DFT-r2SCAN predicts that cleavage on the (211) plane of NbC (Fm-3m) (a cut that shares one atomic plane's atoms between the two sides, with C outermost on one side and Nb on the other) (remark: not checked against measurements; may depend on the slab's thickness; r2SCAN probably overstates the clean faces' magnetism) has a relaxed work of separation (both faces together, in the 1×1 cell) of 5.75 J/m². RPBE on rescaled PBEsol geometries predicts that cleavage through a sheet of Si on Co sites in the (0001) plane of Co (P63/mmc) (4.78 Si per nm² or 1 per 4 primitive cells of the plane, neutral cell, cut between atomic planes 1.98 Å apart) (remark: not checked against measurements) has a relaxed work of separation (both faces together) of 3.44 J/m². PBEsol on rescaled r2SCAN geometries gives (111) cleavage through a layer of substitutional In on Cu sites in Cu (Fm-3m, No. 225) (In coverage 4.52 atoms nm⁻² or 1 per 4 primitive 1×1 cells, no net cell charge, cleavage through a 2.06 Å interlayer gap) (remark: not checked against measurements) a relaxed work of separation (both faces together) of 2.36 J/m². DFT-r2SCAN predicts that mode I cleavage on (10-10) in NTa (P-6m2, No. 187) (structure type: WC, bulk layer spacing at the cut: 1.70 Å, terminations of the two faces: N/Ta) (remark: not checked against measurements) has a relaxed work of separation (both faces together, in the 1×1 cell) of 4.19 J/m², a rigid work of separation (both faces together, unrelaxed) of 6.96 J/m², a peak traction (in rigid separation) of 62.8 GPa, an opening at the peak traction of 0.51 Å and a rigid work of separation per broken bond of 1.84 eV.